Formula  Space group  Case  Theory  Remark  Result
w-AlN with 25% In on the cation sublattice, ordered as complete columns parallel to c  -  stress-free, Al36In12N48 cell, single domain  r²SCAN  not checked against measurements  piezoelectric stress coefficient e33 1.34 C/m²; piezoelectric stress coefficient e31 -0.57 C/m²; piezoelectric stress coefficient e15 -0.35 C/m²; effective piezoelectric stress coefficient e31,f of a clamped film -0.97 C/m²
SiClOCH(CH2N(CH3)2)(CH3)* + Cl* formation from SiCl2OCH(CH2N(CH3)2)(CH3)* on (100)-oriented, nickel-terminated δ-Ni2Si (axes chosen so that b < a < c)  -  -  rev-vdW-DF2  not checked against measurements  reaction energy at infinite separation of the adsorbed species -0.15 eV
initially unpassivated iridium (111) surface with hydrogen adsorbed to an areal density of 3.9 atoms/nm²  -  0.76 nm² cell  r2SCAN+rVV10  from a provisional projection  average back-bond ICOHP to Ir before surface modification (bonds that stay intact, surface Ir that receives 1 added H) -1.53 eV; ICOHP_avg,after of retained Ir–Ir back bonds for surface Ir coordinated by 1 added H -1.41 eV
pseudomorphic Pt/ML-WS2, where ML denotes a single layer of WS2  -  -  GGA-PBEsol  the same calculation in r2SCAN+rVV10 missed its lab check on wetting  layer 1 addition energy per atom, relative to the equilibrium bulk metal (negative: wets) 2.03 eV; formation energy per atom of monolayer 2 relative to the unstrained bulk metal 0.30 eV; formation energy per atom of monolayer 3 relative to the unstrained bulk metal 0.21 eV; areal energy cost of depositing the first monolayer from the bulk metal (negative if favorable) 3.79 J m-2
formation of [Ir(SiH2Cl)(acac)Cl] from [Ir(acac)] and SiH2Cl2 by gas-phase oxidative addition  -  acac: acetylacetonate  PW6B95-D3(BJ)//ωB97X-D3(BJ)  the same calculation in ωB97M-V missed its lab check on transition metals' reaction enthalpies  ΔHr(T = 298 K) -241.4 kJ/mol
beta-Si3N4  -  Ge_N, charge +2, spin 1/2, on the N site with 3 Si at a mean 1.73 Å, about C1 symmetry, nucleus: Si with 3 N at 1.68 to 1.70 Å and 1 Ge at 2.35 Å, 2.35 Å from the atom with the most spin  PBEsol on HSE06 geometries  this charge is never the stable one; the isotropic part lacks core polarization  ²⁹Si isotropic hf coupling (Axx + Ayy + Azz)/3 -65.1 MHz; axial component b of the ²⁹Si hyperfine tensor (A∥ = a + 2b) -14.9 MHz
reaction AlH* → Al* + H* on Al-terminated γ-TiAl(110)  -  -  RPBE//rev-vdW-DF2  -  reaction barrier measured from the adsorbed reactant 1.05 eV
wurtzite AlN with Mg on 25% of the cation sites and Hf on 25% of the cation sites, with the dopants confined to every second basal plane  -  stress-free, Al24Mg12Hf12N48 cell, single domain  r²SCAN  the same calculation in r2SCAN+rVV10 missed its lab check  piezoelectric tensor component d33 17.3 pm/V; piezoelectric tensor component d31 -6.5 pm/V; piezoelectric tensor component d15 -4.2 pm/V; thin-film piezoelectric coefficient d33,f along c, substrate-clamped 9.77 pm/V
dissociation of adsorbed SiH3Cl into SiH3* and Cl* on Si-terminated NbSi2(10-12)  -  -  rev-vdW-DF2  this method missed its lab check  reaction barrier measured from the adsorbed reactant 0.22 eV; transition-state energy relative to the gas-phase reactant -0.78 eV
gallium-doped zinc blende Al0.75Sc0.25N, 25 at.% on the cation sublattice  -  stress-free, one quasi-random Al24Sc12Ga12N48 cell  HSE06 on r2SCAN+rVV10 geometries  this method missed its lab check  calculated band gap (counting any defect levels) 4.19 eV
amorphous HfO2 with 6.7×10¹⁴ OH/cm²  -  reaction O-H* + Si(nPr)(OMe)3 → O-Si(nPr)(OMe)2* + MeOH (Si(nPr)(OMe)3 = trimethoxy(propyl)silane), 1.19 nm² cell, gas at 10 Pa  transition-state theory on ωB97M-V//r2SCAN+rVV10  r2SCAN+rVV10 missed its lab check on sticking probabilities; one patch of a glass that a learned potential made; other bonds change too  log10 of the net rate per site in s⁻¹ at 150 °C, for this reaction in the absence of competing ones 0.4; log10 of the net rate per site in s⁻¹ at 250 °C, for this reaction in the absence of competing ones 0.9; log10 of the net rate per site in s⁻¹ at 350 °C, for this reaction in the absence of competing ones -0.1; log10 of the net rate per site in s⁻¹ at 450 °C, for this reaction in the absence of competing ones -0.9
dissociative ionization of gaseous OsO2F2 into OsOF2 + O⁺ + 2 e⁻ by electron impact  -  -  CCSD(T)//ωB97X-D3(BJ)  not checked against measurements; some of this molecule's thresholds have a large triples correction  thermodynamic energy threshold E_thr at 0 K 18.18 eV
bare Co(0001)  -  reaction CoCp2 → Co(C5H5)* + C5H5* (CoCp2 = bis(cyclopentadienyl)cobalt) at a full inhibitor layer of acetylacetone (enol) (bound by Hacac → C5H7O2* + ½ H2; 2.7 per nm²), 1.47 nm² cell, gas at 10 Pa  transition-state theory on rev-vdW-DF2//r2SCAN+rVV10  not checked against measurements; a structure isn't fully relaxed; a surface atom is drawn up, over an unknown barrier; from a constrained structure, not a true saddle; the final products' energy is unknown; the inhibitors move aside, over an unknown barrier; with estimated vibrations  log10 of the net rate per site in s⁻¹ at 150 °C, for this reaction in the absence of competing ones -54.9; log10 of the net rate per site in s⁻¹ at 250 °C, for this reaction in the absence of competing ones -44.7; log10 of the net rate per site in s⁻¹ at 350 °C, for this reaction in the absence of competing ones -37.7
isolated neutral Sn–Os diatomic system  -  lowest electronic state found, relative to the separate atoms  scalar-relativistic Hartree-Fock  not checked against measurements  two-body interaction energy at 0.9 Å separation 470.2 eV; two-body interaction energy at 1 Å separation 299.2 eV
GaN(0001) with 0.75 ML OH and 0.25 ML H2O on the top-layer Ga atoms  -  band of the Ga-O stretch of OH2 bonded to Ga (mixed with the torsion of OH bonded to Ga; 3 modes per cell), 1.0 nm² cell  GGA-PBEsol  not checked against measurements; the slab has an unscreened polarization field; rough, from few k-points  IR band intensity per simulation cell (sum over both field directions parallel to the surface) 74 km/mol
rhombohedral LaAlO3  R-3c  H on O's site  DD-RSH-CAM  a further charge may be stable; this method missed its lab check  most positive stable charge state 1 e; lower end of the stable charge-state range 0.00 e
C2 on O/Ru(0001) at an O precoverage of 3.9 atoms/nm²  -  1.02 nm² cell  rev-vdW-DF2  -  minimum bond length from adsorbed-species carbon to surface ruthenium 2.03 Å; C-C bond length of the adsorbed species 1.37 Å
amorphous multicomponent oxide with In, Ga and Zn cations in a mole ratio of 2:2:1  -  O atom (bonded to 1 In, 2 Ga and 1 Zn at 1.85 to 2.35 Å), defect-free, quenched sample 1  r²SCAN  such values missed their lab check; a learned potential made the glass  ¹⁷O NMR quadrupolar coupling parameter C_Q 2.43 MHz; asymmetry parameter of the nuclear quadrupole interaction 0.83
N occupying the oxygen site in amorphous 2:1:3 In-Ga-Zn oxide  -  charge +1, as N bonded to an O, with O bonded to Zn at 1.96 Å, Ga at 2.08 Å, and N bonded to In at 2.10 Å, In at 2.23 Å, In at 2.29 Å  r²SCAN  a learned potential made the glass  O–N bond length 1.523 Å; wavenumber of the highest harmonic normal mode of the defect in a frozen host 775 cm^-1; Bader charge q_Bader of that O -0.89 e; Bader charge q_Bader of that N -0.88 e
gaseous IrF3Cl⁺  -  singlet, cation of: chlorotrifluoroiridium  ωB97X-D3(BJ)  a ground state's spin is unsure  centre-to-ligand Ir–F distance 1.792 Å; Ir–Cl interatomic distance 2.167 Å; chlorine–iridium–fluorine angle 100 degrees; ∠F–Ir–F 117 degrees
CHNH* → CH* + NH* on Si/Ti-terminated Ti5Si3(0001)  -  -  harmonic transition-state theory on rev-vdW-DF2  this method missed its lab check on barriers; the program warned about an electronic state  log10 of the rate constant of the forward reaction in s⁻¹ at 200 °C 3.3; log10 of the rate constant of the forward reaction in s⁻¹ at 300 °C 5.1; log10 of the rate constant of the forward reaction in s⁻¹ at 400 °C 6.4; log10 of the site-normalized backward rate constant in s⁻¹ at unit coverages, 300 °C -6.6
the gas-phase ligand exchange Rh(CH2CHCH2)3 + SiH2Cl2 → RhH(CH2CHCH2)2 + SiHCl2CH2CHCH2  -  -  transition-state theory with Eckart tunneling on ωB97M-V//ωB97X-D3(BJ)  not checked against measurements; part of the path wasn't followed, so the barrier may be higher  common logarithm of the high-pressure limiting rate coefficient in cm³ molecule⁻¹ s⁻¹ at 100 °C -26.1; common logarithm of the high-pressure limiting rate coefficient in cm³ molecule⁻¹ s⁻¹ at 200 °C -23.9; common logarithm of the high-pressure limiting rate coefficient in cm³ molecule⁻¹ s⁻¹ at 300 °C -22.4; common logarithm of the high-pressure limiting rate coefficient in cm³ molecule⁻¹ s⁻¹ at 400 °C -21.3
FeSi-type RhSi  -  r2SCAN structure  r2SCAN with spin–orbit coupling + Boltzmann transport with a constant mean free path  the same calculation in r2SCAN missed its lab check; the mean Hall coefficient's sign depends on the scattering that is assumed  ordinary Hall coefficient R0 in the weak-field limit at 295 K (negative for electron-like carriers) -0.112 ×10⁻¹⁰ m³/C
F on O's site in amorphous In-Ga-Zn oxide (In:Ga:Zn = 2:3:1)  -  at an O site originally bonded to Ga at 1.86 Å, Ga at 2.06 Å, In at 2.20 Å, In at 2.23 Å  HSE  a learned potential made the glass; not checked against measurements; one site in one model; includes a lasting rearrangement of the glass  (+/−) transition level below the conduction band -0.42 eV
bare Cu(111)  -  reaction C6H4N3* + H2 → benzotriazole + H* at a full inhibitor layer of benzotriazole (bound by benzotriazole → C6H4N3* + ½ H2; 4.7 per nm²), 1.48 nm² cell, gas at 10 Pa  transition-state theory on r2SCAN+rVV10  this method missed its lab check on layers' densities and losses; other bonds change too  activation energy from the local Arrhenius slope for gaseous product desorption at 250 °C 1.35 eV; log10 of the pre-exponential of the product desorption step in s⁻¹ at 250 °C 18.2; log10(k_des/s⁻¹) of the gaseous product at 250 °C 5.3
isolated neutral Mn–Ga diatomic system  -  lowest electronic state found, relative to the separate atoms  scalar-relativistic ωB97M-V  not checked against measurements  two-body interaction energy at 0.6 Å separation 664.1 eV; two-body interaction energy at 0.7 Å separation 390.6 eV; two-body interaction energy at 0.8 Å separation 242.2 eV; two-body interaction energy at 0.9 Å separation 151.8 eV; two-body interaction energy at 1 Å separation 95.68 eV; two-body interaction energy at 1.1 Å separation 61.42 eV
Rh  Fm-3m, no. 225  substitutional Y (Rh site) at the 1/2⟨110⟩ dislocation of 60° character, Burgers vector 1/2⟨110⟩, line along ⟨110⟩, glide plane (111), one defect per 8.0 Å of line  RPBE on PBEsol geometries  the same calculation in r2SCAN missed its lab check in other metals  segregation energy to the dislocation, sign chosen so that positive means attraction 1.11 eV
Ge-doped wurtzite AlN with Ge on 18.8% of cation sites and charge-compensating vacancies on 6.25% of cation sites  -  stress-free, one quasi-random Al36Ge9N48 cell, uniform polarization reversal through the layered hexagonal structure  r²SCAN  the same calculation in r2SCAN+rVV10 missed its lab check; real films switch at far lower fields  forward-switching intrinsic Ec, from the steepest gradient of the energy–polarization path 30.4 MV/cm; intrinsic coercive field from max. dE/dP along the path, backward switching 30.0 MV/cm
gaseous Ga2(C6H14N3)2(Et)4  -  from the crystal with space group P-1, 1 formula unit per primitive cell  rev-vdW-DF2  -  electric dipole moment 0.00 D; ⟨Ga–C⟩ 2.025 Å; ⟨Ga–N⟩ 2.152 Å
non-crystalline InGaZnO4  -  O atom (bonded to 2 In, 1 Ga and 1 Zn; 3.57 Å from the defect) at interstitial H (charge +1; as a hydroxyl; nearest metals Ga at 2.4 Å, Ga at 2.7 Å, Zn at 2.7 Å, Ga at 2.8 Å and Ga at 3.2 Å)  r²SCAN  not checked against measurements; a learned potential made the glass; includes a lasting rearrangement of the glass; without the cell's charged background, about 0.2 eV higher per unit of positive charge; with the core hole its sign may differ  initial-state chemical shift of the O 1s binding energy from its mean in the defect-free film 0.33 eV; initial-state chemical shift of the O 1s XPS binding energy from the same atom's defect-free value -0.02 eV
wurtzite Al0.75Sc0.25N with B on 8.33% of the cation sites  -  (0001) film at -2% biaxial strain, one quasi-random Al32Sc12B4N48 cell, uniform polarization reversal through the layered hexagonal structure  GGA-PBEsol  the same calculation in r2SCAN+rVV10 missed its lab check; real films switch at far lower fields  forward-switching intrinsic Ec, from the steepest gradient of the energy–polarization path 26.0 MV/cm; intrinsic coercive field from max. dE/dP along the path, backward switching 27.0 MV/cm
reaction AlCpI2* → AlCpI* + I* on Al/Sc-terminated Al3Sc(111)  -  -  harmonic transition-state theory on rev-vdW-DF2  this method missed its lab check on barriers  log10 of the rate constant of the forward reaction in s⁻¹ at 200 °C 11.5; log10 of the rate constant of the forward reaction in s⁻¹ at 300 °C 11.7; log10 of the rate constant of the forward reaction in s⁻¹ at 400 °C 11.8; log10 of the site-normalized backward rate constant in s⁻¹ at unit coverages, 300 °C 10.3; common logarithm of the reaction probability per molecule striking the surface from the gas at 300 °C 0.0